Computed values

[MACE-MPA-0 (machine-learned potential)] YGaO₃ [R3c, No. 161]: min. optical phonon freq. at Γ (imag. as negative) = 149.9 cm-1
[PBEsol] titanium(III) oxychloride (TiOCl), isolated sheet: mean nearest-neighbor separation = 2.129 angstrom, thickness excluding van der Waals radii = 4.919 angstrom, unit-cell parameter a = 3.208 angstrom, unit cell dimension b = 3.986 angstrom, mean Ti-site bond distance (CN = 6) = 2.148 angstrom
[LDA] Pb₃Si₅ [Amm2, No. 38], +1.2% shear strain between [001] and [010]: average DOS within approximately ±0.2 eV of the Fermi level = 0.261 states/eV per atom
[r2SCAN+rVV10] wurtzite magnesium telluride [P6₃mc, No. 186], +0.8% biaxial strain in the (11-20) plane: strain-induced change in total energy = 0.754 meV per atom, mean biaxial stress (tension positive) = 0.471 GPa